DFT results

Formula & Space group & Case & Functional & Remark & Result \\
\hline
molybdenum nitride trichloride & P-1, No. 2 & two-dimensional (2D) nanosheet, number of layers: 2 & HISS & - & electron affinity 5.89 eV \\
(11-20) YbPt2B surface & P6222, No. 180 & film 6.2 angstroms in thickness & r2SCAN+SOC & doubtful: it includes the strain energy of another functional's geometry & surface energy 1.81 J/m² \\
Y2CSe & P63/mmc & As substituting for C, 1 in 8 & TM & doubtful: it includes the strain energy of another functional's geometry & substitution energy -1.66 eV \\
La3Y5S8 & R-3m, No. 166 & Vac_Y (q = 0) center (site 2 of 3), 32-atom supercell, referenced to the pure elements & PET-OMAD-S (machine-learned potential) & - & defect formation energy 1.50 eV \\
La2Cu4Ga3Sn & C222, No. 21 & Au_Ga center (5-fold site), 1 out of 9 & HSE06 & - & substitution energy 0.27 eV \\
ZrInTe & P4/nmm, No. 129 & - & r2SCAN & - & density of states within about 0.4 eV of the Fermi level 0.526 states/eV per atom \\
SnBGe10 & P1, No. 1 & dopants close together & r2SCAN+rVV10 & - & calculated widest gap near the Fermi level 0.359 eV; calculated gap between filled and empty levels 0.000 eV \\
Zr2Ni2InSb & I-42d, No. 122 & - & PBEsol & - & volume 18.6 Å³ per atom \\